In experiments on BN (F-43m), the band gap is 6.4 eV (zincblende, 300 K, indirect). When c-boron nitride is calculated with HSE06, the calculated energy gap is 5.81 eV.

When CsLiTa2O6 [P4/mmm] is calculated with PBEsol, the calculated energy gap is 1.94 eV.

We ran PBEsol on double perovskite Ba2ScNbO6 and found that its calculated energy gap is 2.67 eV.

We ran PBEsol on the lead titanium tin oxide Pb2TiSnO6 [I4mm] and found that its calculated energy gap is 2.40 eV.